DFT results

Within MACE-MPA-0+D3(BJ) (machine-learned potential), CuAgTe4O10 in #2 (remark: without LO-TO splitting) is found to have a highest zone-center phonon frequency of 646 cm⁻¹.
Within DFT-r2SCAN, tetragonal YC2 in #139 (under biaxial strain of +2% in the (001) plane) (remark: without LO-TO splitting) is found to have a highest zone-center phonon frequency of 1685 cm⁻¹.
BaSr3Ni4Si4 in #107 (1 GPa) was studied in PET-MAD-S 1.6 (machine-learned potential) (remark: without LO-TO splitting), where its highest zone-center phonon frequency equals 350 cm⁻¹.
AgAlTe2 in #122 ([110] axis strained by +1.6%, remaining dimensions unchanged) was studied in DFT-r2SCAN (remark: without LO-TO splitting), where its highest zone-center phonon frequency equals 307 cm⁻¹.